First-principles data

1. La₄SbAs₂Te (P2/m): r2SCAN+rVV10 modulus of rigidity 38.1 GPa, modulus of elasticity in tension 95.9 GPa, Poisson ratio (ν) 0.26, D_calc 6.25 g cm⁻³, bulk modulus 65.7 GPa, universal anisotropy 1.4
2. Ba2PdZnAl6 (R-3m): r2SCAN meta-GGA modulus of rigidity 34.0 GPa, modulus of elasticity in tension 85.5 GPa, Poisson ratio (ν) 0.26, D_calc 4.30 g cm⁻³, bulk modulus 58.1 GPa, universal anisotropy 0.74
3. Sr₂Cu₃InSn₄ (P-4m2): r2SCAN meta-GGA modulus of rigidity 26.1 GPa, modulus of elasticity in tension 68.4 GPa, Poisson ratio (ν) 0.31, D_calc 6.74 g cm⁻³, bulk modulus 60.0 GPa, universal anisotropy 0.10
4. CaLa₅Se₈ (I-4): r2SCAN+rVV10 modulus of rigidity 32.0 GPa, modulus of elasticity in tension 82.7 GPa, Poisson ratio (ν) 0.29, D_calc 6.15 g cm⁻³, bulk modulus 66.4 GPa, universal anisotropy 0.19
5. RbCdB₃O₆ (C2/c): r2SCAN meta-GGA modulus of rigidity 13.7 GPa, modulus of elasticity in tension 37.2 GPa, Poisson ratio (ν) 0.36, D_calc 3.61 g cm⁻³, bulk modulus 40.8 GPa, universal anisotropy 3.9
6. Sr6Te5 (C2/m): r2SCAN+rVV10 modulus of rigidity 19.8 GPa, modulus of elasticity in tension 49.0 GPa, Poisson ratio (ν) 0.24, D_calc 4.45 g cm⁻³, bulk modulus 30.9 GPa, universal anisotropy 0.61
7. Ca₂Cu₂Sn (Immm): r2SCAN meta-GGA modulus of rigidity 29.8 GPa, modulus of elasticity in tension 76.3 GPa, Poisson ratio (ν) 0.28, D_calc 4.95 g cm⁻³, bulk modulus 56.6 GPa, universal anisotropy 0.69
8. SrRu₂Sn₂B (P4/mmm): r2SCAN meta-GGA modulus of rigidity 73.3 GPa, modulus of elasticity in tension 180 GPa, Poisson ratio (ν) 0.23, D_calc 7.79 g cm⁻³, bulk modulus 104 GPa, universal anisotropy 0.52